Simulation summary

Q: What does HSE06 ΔSCF on r²SCAN geometries give for Sn on Ga's site next to a vacancy of As in zinc-blende GaAs [F-43m] (charge 0, atom: As with 3 Ga at 2.43 to 2.45 Å and 1 Sn at 2.68 Å, 2.7 Å from the defect) (remark: such values missed their lab check; one k-point can split like atoms by about 0.3 eV)?
A: The binding-energy shift of the As 3d photoemission peak from its position in the defect-free material is -0.18 eV.